When InAl<sub>2</sub>Ge<sub>2</sub> (space group P-3m1) is calculated with DFT (r2SCAN), the small-sphere absorption in water over the 400–700 nm range is 8.1 μm²/μm³ and the small-sphere absorption in water over the 700–1350 nm range is 4.0 μm²/μm³.